Simulation summary

P on In's site near the interface of Al2O3 on In-terminated InP(001), 0.9 Å into the InP from interface 1, the upper cation-terminated (001) face of InP against Al2O3, at a site bonded to 2 O + 2 P by TASK (remark: one site in one model; a metastable level in HSE06; includes a wider rearrangement of the stack; a charge may be bound only by the small cell; the same calculation in HSE06 missed its lab check) => Et − Ev (+1/0), InP 0.50 eV